DFT results

rev-vdW-DF2 run on reaction SiH2Br* → SiH2* + Br* on Si-terminated ZrSi2(021) (axes c < a < b) (remark: not checked against measurements) finished: ΔE of reaction with adsorbates at infinite separation = -0.70 eV
RPBE//r2SCAN+rVV10 run on H-adsorbed a-InGaZnO4 (surface density 12.0 H nm⁻², no preadsorbed species), 1.16 nm² surface cell (remark: a rebuilt layer, which a real surface needn't reach; one patch of a glass that a learned potential made) finished: surface-modification-induced change in vacuum level relative to the electrostatic potential at the slab center = -0.76 eV
ωB97M-V/SMD//B3LYP-D4 run on H3PO4(aq) + Si(OSiH3)4(aq) → Si(OSiH3)3(OP(O)(OH)2)(aq) + SiH3(OH)(aq), purely implicit solvation in pure water, undissociated molecules at 1 M (remark: checked against only a few measurements) finished: ΔG at 25 °C = 14.3 kJ mol⁻¹, electronic energy change of the reaction = -0.6 kJ mol⁻¹
B2GP-PLYP-D3(BJ)//ωB97X-D3(BJ) run on gaseous TeO2F, name: fluorodioxotellurium (remark: not checked against measurements) finished: ionization energy without geometry relaxation = 11.31 eV, adiabatic ionization energy (AIE) including structural rearrangement of the cation = 9.95 eV, vertical EA = 4.08 eV, E(neutral) − E(anion) at the anion's equilibrium geometry = 4.57 eV